Calculated properties

| Formula | System | Method | Remark | Result |
|---|---|---|---|---|
| a-GaZnO (Ga:Zn = 1:5) | O atom (neighbours Ga at 1.84 Å (which has 4 O), Zn at 2.03 Å (4 O), Zn at 2.09 Å (4 O), Zn at 2.17 Å (3 O); 2.99 Å from the defect) at an O vacancy holding one H (charge +1; as H on metal; the missing O was bonded to 1 Ga and 2 Zn; nearest metals Zn at 1.7 Å, Zn at 1.8 Å, Ga at 2.9 Å, Zn at 3.0 Å and Zn at 3.5 Å) | LAK on r2SCAN geometries | such values missed their lab check; a learned potential made the glass | ¹⁷O quadrupolar coupling constant C_Q 4.02 MHz; quadrupolar asymmetry 0.67 |
| gaseous Co(OH) | name: hydroxocobalt | binary-encounter-Bethe (BEB) theory on G0W0 levels//ωB97X-D3(BJ) | not checked against measurements; spin-contaminated | Maxwellian-averaged ionization rate coefficient at an electron temperature of 2 eV 3.3e-16 m³/s; Maxwellian-averaged ionization rate coefficient at an electron temperature of 3 eV 2.1e-15 m³/s; Maxwellian-averaged ionization rate coefficient at an electron temperature of 5 eV 1.1e-14 m³/s; Maxwellian-averaged ionization rate coefficient at an electron temperature of 10 eV 4.7e-14 m³/s |
| amorphous SiOCN with 11% H (modelled as Si40O40N18C10H14) | reaction Si-O + CH3OH → Si-OCH3 + H-O of one molecule with one Si-O bond, at one 1.63 Å bond picked for a low transition state, with the attacked Si bonded to 4 O, and the leaving O to 2 Si at an angle of 156° to the bond | r2SCAN+rVV10 | not checked against measurements; the glass is a bond-switching model | energy of the pre-reaction complex relative to the gas-phase molecule and the bare glass -0.81 eV |
| gaseous Hf(OMe)2 | name: dimethoxohafnium | binary-encounter-Bethe (BEB) theory on G0W0 levels//ωB97X-D3(BJ) | not checked against measurements | electron-impact TICS at 8 eV 0.784 Å²; electron-impact TICS at 10 eV 1.78 Å²; electron-impact TICS at 12 eV 2.84 Å²; electron-impact TICS at 15 eV 4.60 Å²; electron-impact TICS at 20 eV 7.72 Å²; electron-impact TICS at 30 eV 11.8 Å² |
| acetic acid vapor adsorbed on unpassivated Ni(100) | molecular adsorption, coverage 1.04 nm⁻² | r2SCAN+rVV10 | - | net Bader charge of the adsorbate -0.61 e; Δφ upon adsorption -0.59 eV; modulus of the adsorbate's Hirshfeld-projected spin magnetic moment 0.05 μB |
| clean Ge(001)-2×1 | reaction BH3(g) → BH2* + H* (dissociative adsorption; BH2 goes to the B atom and H to the Ge atom) at the two atoms of one dimer (bare Ge and bare B), 2.56 nm² cell | HSE06-D3(BJ)//r2SCAN+rVV10 | r2SCAN+rVV10 missed its lab check on barriers; a higher saddle may lie on the way; a lower path may exist; the saddle covers only a later part of the step; the saddle covers only part of the step | ΔE‡_rev 0.12 eV |
| low-density non-crystalline InGaZnO4 (mass density 5.24 g/cm³) | 9 O atoms (those within 4 Å of the defect) at an O vacancy (charge +2; the missing O was bonded to 1 In, 1 Ga and 1 Zn; nearest metals Zn at 1.8 Å, In at 2.3 Å, Ga at 2.5 Å, Ga at 3.5 Å and In at 4.0 Å) | DFT-r2SCAN | not checked against measurements; a learned potential made the glass; includes a lasting rearrangement of the glass; without the cell's charged background, about 0.2 eV higher per unit of positive charge | average initial-state O 1s BE shift vs. the same atoms in the defect-free cell 0.27 eV |
| 4H-CSi | silicon-on-carbon antisite neighboring vanadium incorporated on the silicon sublattice, 4H polytype, charge -1, spin 1, on the quasi-cubic site of C and the quasi-cubic site of Si, about C3v symmetry, nucleus: Si with 4 C at 1.83 to 1.94 Å and 1 V at 2.64 Å, 2.64 Å from the atom with the most spin, mean of 3 alike | DD-PBE0 on HSE06 geometries | the isotropic part lacks core polarization | isotropic hyperfine interaction with the ²⁹Si nucleus -9.55 MHz; b(²⁹Si) (A∥ = a + 2b) -0.37 MHz |